With DFT (LDA), we obtain for anti-CdI2-type Ti2O (space group P-3m1) (+2% uniaxial strain along [1-100]) a mean atomic volume of 11.7 Å3/atom.
With DFT-PBEsol, we obtain for Ba₂Cu₂Cd₂S₅ (space group C2/m, No. 12) (+2% uniaxial strain along [001]) a mean atomic volume of 22.4 Å3/atom.
Calculations on Pt₅GaP (space group P4/mmm, No. 123) with PET-OMat-S (machine-learned potential) yield a mean atomic volume of 15.4 Å3/atom.
Calculations on Ge₂Sn₅C (space group Pmm2, No. 25) with DFT-r2SCAN yield a mean atomic volume of 26.7 Å3/atom.